[DFT (r2SCAN)] Y2MgHf [P4/mmm]: interband ε2 at 0.5 eV = 74, interband ε2 at 0.75 eV = 46, interband ε2 at 1 eV = 42, interband ε2 at 1.25 eV = 33, interband ε2 at 1.5 eV = 21, interband ε2 at 2 eV = 19
[DFT (r2SCAN)] LaMgCu [P-62m]: interband ε2 at 3 eV = 7.8, interband ε2 at 5 eV = 5.3
[DFT (r2SCAN)] Sr2RhPt3Sb4 [P-4m2]: interband ε2 at 0.5 eV = 39, interband ε2 at 0.75 eV = 34, interband ε2 at 1 eV = 28, interband ε2 at 1.25 eV = 24, interband ε2 at 1.5 eV = 18, interband ε2 at 2 eV = 10
[DFT (r2SCAN)] BaAg₂Zn [R3m, rhombohedral]: interband ε2 at 0.5 eV = 57, interband ε2 at 0.75 eV = 43, interband ε2 at 1 eV = 36, interband ε2 at 1.25 eV = 17, interband ε2 at 1.5 eV = 15, interband ε2 at 2 eV = 8.7
[DFT (r2SCAN)] TiPt₆Al [P4/mmm, tetragonal]: interband ε2 at 3 eV = 22, interband ε2 at 5 eV = 5.8
[DFT (r2SCAN)] Mg₂Ni₃Ge [R-3m, rhombohedral]: interband ε2 at 3 eV = 9.5, interband ε2 at 5 eV = 7.6
[DFT (r2SCAN)] La₄IrAg₃ [P4/mmm, tetragonal]: interband ε2 at 3 eV = 9.9, interband ε2 at 5 eV = 6.6
[DFT (r2SCAN)] MoRu5Ga4 [P4/mmm]: interband ε2 at 3 eV = 18, interband ε2 at 5 eV = 8.5
[DFT (r2SCAN)] NbMoIrPt [Pmmm]: interband ε2 at 0.5 eV = 43, interband ε2 at 0.75 eV = 31, interband ε2 at 1 eV = 28, interband ε2 at 1.25 eV = 29, interband ε2 at 1.5 eV = 34, interband ε2 at 2 eV = 34
[r2SCAN+rVV10] La8Sb3Te4S [R-3m]: interband ε2 at 0.5 eV = 27, interband ε2 at 0.75 eV = 7.5, interband ε2 at 1 eV = 2.9, interband ε2 at 1.25 eV = 1.7, interband ε2 at 1.5 eV = 1.7, interband ε2 at 2 eV = 4.3
[DFT (r2SCAN)] Sr₂Pt₃Sn [R-3m, rhombohedral]: interband ε2 at 0.5 eV = 77, interband ε2 at 0.75 eV = 49, interband ε2 at 1 eV = 33, interband ε2 at 1.25 eV = 26, interband ε2 at 1.5 eV = 17, interband ε2 at 2 eV = 12
[r2SCAN+rVV10] AgSb₂ [P-3m1, trigonal]: interband ε2 at 3 eV = 10, interband ε2 at 5 eV = 2.9